First-principles data

According to HSE, ZrCr₆Ge₆(10-11) [P6/mmm, #191] (t_film = 11.5 Å) has a work function of 4.63 eV.
At the r²SCAN level, W₄Mn(100) [I4/m, #87] (t_film = 3.4 Å) shows a work function of 4.00 eV.
At the GGA-PBEsol level, La₂Ta₂O₅Se₂(101) [I4/mmm, #139] (t_film = 12.0 Å) shows a work function of 2.46 eV.
According to GGA-PBEsol, the (11-20) surface of Y5CN4 [R-3m] (3.4 Å film) has a work function of 2.57 eV.
According to WC, the (0001) surface of Pd2Sn3 [P63/mmc] (13.0 Å film) has a work function of 4.09 eV.
At the HISS level, Ta₄CoAl(101) [P4/mcc, #124] (t_film = 7.8 Å) shows a work function of 4.37 eV.
At the HSE level, Y₂SiSe(11-20) [R-3m, #166] (t_film = 8.1 Å) shows a work function of 3.78 eV.
At the HSE level, the (100) surface of NbV6Mo2 [C2/m] (9.1 Å film) shows a work function of 3.90 eV.
According to GGA-PBEsol, Ba₄Bi₂O(100) [I4mm, #107] (t_film = 13.0 Å) has a work function of 2.63 eV.
According to GGA-PBEsol, a (101)-cut slab of TiHg (roughly 14 Å in thickness, outermost Hg sites occupied by Cd) (remark: doubtful) has a work function of 4.43 eV.
According to r²SCAN, the (110) surface of Sc4RuAg3 [P4/mmm] (6.9 Å film) has a work function of 3.66 eV.
According to GGA-PBEsol, HfZrCoNi(110) [Amm2, #38] (t_film = 7.6 Å) has a work function of 4.08 eV.